DFT results

Within PBEsol, Al grain-boundary diffusion in the Σ = 11 (113)[1-10] symmetric tilt GB of FCC Cu (remark: the same calculation in r2SCAN missed its lab check) is found to have a vacancy-mediated migration barrier of substitutional Al on Cu sites along [1-10], as an Al–vacancy pair of 0.38 eV, a vacancy-mediated migration barrier of substitutional Al on Cu sites along [33-2], as an Al–vacancy pair of 0.87 eV, a migration energy of the Al interstitial or interstitialcy along [1-10] of 0.79 eV and a migration energy of the Al interstitial or interstitialcy along [33-2] of 0.90 eV.